Calculated properties

Task: estimate the harmonic transition-state theory on RPBE//rev-vdW-DF2 result for the reaction Rh(acac)(cod)* → Rh(acac)* + cod* on Rh(111) precovered with 5.1 H per nm² (1.57 nm² cell, acac: acetylacetonate, cod: 1,5-cyclooctadiene) (remark: only an estimate, as no saddle converged; may be too fast, as any rise to the separated fragments isn't counted; the reactant is unbound in this method, so this means little).
Answer: lg(k_fwd/s⁻¹) at 200 °C -1.3, lg(k_fwd/s⁻¹) at 300 °C 1.7 and lg(k_fwd/s⁻¹) at 400 °C 3.8

Task: estimate the harmonic transition-state theory on optB88-vdW//rev-vdW-DF2 result for CH3CH(CH3)OH* → CH3C(CH3)OH* + H* on Ru(0001) precovered with 2.9 PF3/nm² (cell cross-section 1.02 nm^2) (remark: the same calculation in rev-vdW-DF2 missed its lab check on clean surfaces' barriers; may be too fast, as any rise to the separated fragments isn't counted).
Answer: lg(k_fwd/s⁻¹) at 200 °C 3.8, lg(k_fwd/s⁻¹) at 300 °C 5.3 and lg(k_fwd/s⁻¹) at 400 °C 6.3